Simulation summary

- trigonal LiSrRhF6 in P312, #149: PET-MAD-S 1.6 (machine-learned potential) elastic modulus C44 39.31 GPa, Poisson's ratio (Hill) 0.316, longitudinal sound speed in the polycrystalline material 4.758 km s⁻¹, isotropic aggregate V_S 2.467 km s⁻¹, Debye temperature Θ_D from the average sound velocity 342.4 K